Simulation summary

## Hf2CoNiSi2Ge2 (P1), P1 configuration, 38% heteroatomic pairs
HSE06 results
remark: doubtful: it includes the strain energy of another functional's geometry
energy relative to the Pm ordering with 75% unlike pairs: -5.722 meV atom⁻¹